Simulation summary

We ran transition-state theory on ωB97M-V//r2SCAN+rVV10 on the reaction [C8H11O2Si]* + Mo(CO)6 → [C8H11O2Si]Mo(CO)5* + CO at a full inhibitor layer of trimethoxy(phenyl)silane (bound by SiPh(OMe)3 + H* → SiC8H11O2* + CH4O; 2.1 per nm²), less one molecule per cell, on a-SiO2 with a surface OH coverage of 4.1 per nm² (cell footprint 1.45 nm², gas pressure set to 10 Pa) (remark: not checked against measurements; one patch of a glass that a learned potential made; the reference layer relaxed to a lower form; the slab has a lower form; with estimated vibrations) and found that its log10 of the rate constant from the adsorbed state in s⁻¹ at 250 °C is -2.7.